Calculated properties

When LiSbTe<sub>2</sub> [No. 166] is calculated with PET-OMAD-S+D3(BJ) (machine-learned potential), the energy of formation is -0.45 eV per atom. When Ru4Al3In9 [P1] is calculated with DFT-r2SCAN, the energy of formation is -0.28 eV per atom. We ran optB88-vdW on PNO<sub>2</sub>Cl<sub>6</sub> [No. 12] and found that its energy of formation is -0.65 eV per atom. When Mo<sub>4</sub>InC<sub>2</sub>As [No. 187] is calculated with PET-OMAD-S (machine-learned potential), the energy of formation is -0.11 eV per atom.